Simulation summary

Within r2SCAN+rVV10, the reaction Si(nPr)(OMe)3 → C6H15O3Si* + H* (by C-H scission; Si(nPr)(OMe)3 = trimethoxy(propyl)silane) on bare (110) face of tungsten (surface cell area 1.13 nm²) is found to have a C-H distance at the transition state (a bond that the reaction breaks) of 1.46 Å and a lower bound on the transition state's imaginary frequency of 988 cm-1.
The reaction CH3* + H* → CH4(g) (recombinative desorption) at two neighbouring rebonded atoms at a step's foot (Si-CH3 and Ge-H) on otherwise Cl-covered Si(001)-2×1 with rebonded SB steps (4.73 nm² cell) was studied in r2SCAN+rVV10, where its C-H distance at the transition state (a bond that the reaction forms) equals 1.36 Å, its Si-C distance at the transition state (a bond that the reaction breaks) equals 2.10 Å, its Ge-H distance at the transition state (a bond that the reaction breaks) equals 1.97 Å and its lower bound on the transition state's imaginary frequency equals 1176 cm-1.
An O atom (neighbours Ga at 2.03 Å (which has 4 O), Zn at 2.04 Å (4 O), In at 2.09 Å (6 O), Zn at 2.11 Å (4 O); 3.61 Å from the defect) at interstitial H (charge -1; as H on metal; nearest metals Zn at 1.7 Å, In at 2.1 Å, Zn at 2.9 Å, Ga at 3.0 Å and In at 3.2 Å) in a-InGaZnO4 was studied in HSE06 ΔSCF on r2SCAN geometries (remark: not checked against measurements; a learned potential made the glass; usually not the lowest form at this charge; includes a lasting rearrangement of the glass; without the cell's charged background, about 0.2 eV higher per unit of positive charge), where its core-level O 1s binding-energy shift (relative to its element's mean in the defect-free film) equals 0.85 eV.
the second intermediate in the aqueous cleavage of the Si-Si bond of Si(SiH3)(SnH3)(OH)-SiH3 (a cluster model of SiGeSn) by OH⁻ (3 further explicit waters, etchant at 1 mol/L, associative path; at this point: with the bond broken and a new group on the center) was studied in B3LYP-D4/C-PCM, where its Si-Si distance (bond to the leaving group) equals 4.057 Å.